Calculated properties

* 4H-SiC, Ta diffusing interstitially, path: the lowest for long-range travel within one plane, charge 0: DFT-PBEsol (remark: a rival form or path lies close; the supercell may bias an open shell's anisotropy; not checked against measurements) lowest principal value of the migration dipole tensor, P_saddle − ⟨P_ground⟩ with the ground state averaged over its orientations (positive when it dilates the lattice) -0.1 eV, middle principal value of the elastic dipole difference between the transition state and the orientational average of the ground state, positive for expansion 4.2 eV, maximum eigenvalue of the elastic dipole difference P_saddle − ⟨Pgs⟩, with ⟨ ⟩ the average over orientations (positive = expansive) 10.2 eV